First-principles data

An As_{N}-Mn_{Ga} pair in wurtzite gallium(III) nitride (space group P6₃mc) (charge -1, spin 5/2, about C3v symmetry, nucleus: Ga with 4 N at 1.96 to 1.98 Å, 5.66 Å from the atom with the most spin) was studied in HSE06 hybrid DFT (remark: the isotropic part lacks core polarization), where its gallium-69 contact hyperfine constant equals -1.99 MHz and its ⁶⁹Ga anisotropic hyperfine parameter b (A∥ = a + 2b) equals 0.20 MHz.